* CoGe2 (space group P42/mnm), +3% biaxial strain in the (001) plane: HSE06 volume per atom 17 Å^3/atom
* YTi₂Al₄ (space group #139): SOGGA volume per atom 18 Å^3/atom
* Ba₃SiS₄O (space group #160), at p = 1.5 GPa: PET-OMAD-S (machine-learned potential) volume per atom 26 Å^3/atom
* Zr₂RuNiBi₂ (space group #122): HSE06 volume per atom 21 Å^3/atom
* VSi₄ (space group #229): LDA volume per atom 15 Å^3/atom
* YFeB (space group #129), at p = 4 GPa: rMS-RPBEl (remark: doubtful) volume per atom 15 Å^3/atom
* ErCoC (space group P42/mmc): PBEsol volume per atom 14 Å^3/atom
* Zr2PdSi2 (space group P4/mbm): PBEsol volume per atom 17 Å^3/atom
* In₅P₂N₂Sb (space group #5): MACE-MPA-0 (machine-learned potential) volume per atom 23 Å^3/atom
* Cs2MgClI3 (space group Immm): BEEF-vdW volume per atom 44 Å^3/atom
* Zr6GaP2 (space group P-62m), -1.5% biaxial strain in the (0001) plane: LDA+SOC volume per atom 18 Å^3/atom
* MoPt₄ (space group #166): WC volume per atom 15 Å^3/atom